Computed values

Sr<sub>4</sub>Sb<sub>3</sub> (space group I-43d, No. 220)
functional: r2SCAN
net magnetization: 0.00 μB per atom